Computed values

Crystal; System; Functional; d_min(O_ads-Cu_surf) [angstrom]
EtCOOH adsorbed on bare Cu(111); non-dissociative adsorption, θ = 1.14 nm⁻²; rev-vdW-DF2; 2.10